Calculated properties

The etch step (*O)3Si(OH) + HF(g) + H2O(g) → (*O)3SiF + H2O(g) + H2O(g) (HF replacing OH, with H2O as the proton's relay) on amorphous SiO2 surface with 4.1 OH nm⁻² (Si site with initial Si–O bond lengths of 1.59, 1.61, 1.64 and 1.65 Å, cell area 1.45 nm²) was studied in rev-vdW-DF2//r2SCAN+rVV10 (remark: r2SCAN+rVV10 missed its lab check on barriers; one patch of a glass that a learned potential made; one site of one small amorphous model; the surface is metastable, as it has a lower form), where its reaction barrier with respect to the adsorbed reactant equals 1.22 eV, its energy of the transition state relative to the isolated reactants equals -0.10 eV and its reverse barrier from an intermediate equals 0.89 eV.